First-principles data

With ωB97X-D3(BJ), we obtain for gaseous Zn(OH)2⁻ (doublet, anion of: dihydroxozinc) a Hirshfeld charge q(Zn) of -0.04 e, a least positive Hirshfeld partial charge on a hydroxide ligand of -0.49 e, a highest Hirshfeld charge on an OH ligand of -0.47 e, a Hirshfeld spin population on the Zn atom of 0.82, a min. Hirshfeld spin pop. per OH ligand of 0.07 and a maximum Hirshfeld spin population on a single hydroxo ligand of 0.11.
Calculations on 1,3-diisopropylimidazol-2-ylidene adsorbed on clean (110) surface of tungsten (slab cell with a surface area of 1.13 nm²) with optB88-vdW//r²SCAN+rVV10 (remark: not checked against measurements) yield an energy change on adsorption of the intact molecule (negative if bound) of -3.38 eV.
Calculations on Ga solute in Al3Sc (#221) (chemical potentials bounded by the elemental phases or spontaneous vacancy formation, competing compounds not considered) with RPBE on r²SCAN geometries (remark: the same calculation in r2SCAN missed its lab check) yield an activation energy for Al-vacancy-mediated diffusion at equilibrium under Al-rich conditions, referenced to the most stable site of 2.23 eV and an equilibrium Ea for Al-vacancy-assisted diffusion from the ground-state site, Sc-rich of 1.65 eV.
Calculations on the gas-phase dissociative ionization e⁻ + GeMe3F → GeMe2F⁺ + CH3 + 2 e⁻ with CCSD(T)//ωB97X-D3(BJ) (remark: not checked against measurements) yield a thermodynamic energy threshold E_thr at 0 K of 10.58 eV.